Calculated properties

HfSn3Se8, sheet
functional: PBEsol
remark: doubtful: the cell and its end members may not have kept one structure
enthalpy of mixing from the two-dimensional end members SnSe₂ and HfSe₂ of the same structure type: 47.13 meV per atom